formula	space group	system	theory	E_form [eV/atom]
Y₂AgS	#11	NM calculation	r²SCAN	-1.21
WC-type ZrSe	P-6m2	-	r2SCAN+rVV10	-1.59
Na5Pd2Tl5	R-3m	-	r²SCAN	-0.19
Cu₂As	#129	-	r2SCAN+rVV10	0.00
AgVS₂	#194	-	r²SCAN	-0.82
Al₈GeO₁₄	#26	-	r²SCAN	-3.02
Sb2OSe2	P4/nmm	-	HSE06+D3	-0.53
Na2Ga2Ge	Cmcm	-	r²SCAN	-0.14
Mg₂RhGe	#194	-	r²SCAN	-0.52
Li₃SbSe₄	#31	-	r2SCANh	-0.93
YAgIn₂	#63	-	r²SCAN	-0.45
Sr₅Sn₂P₆	#55	-	r2SCAN+rVV10	-1.05
AuIrTe₄	#10	-	r2SCAN+rVV10	-0.24
Tb2Ni3B6	Cmmm	-	r²SCAN	-0.61
Li2B2S5	Cmcm	-	r²SCAN	-0.83
AlSiCN	#156	-	r²SCAN	-0.93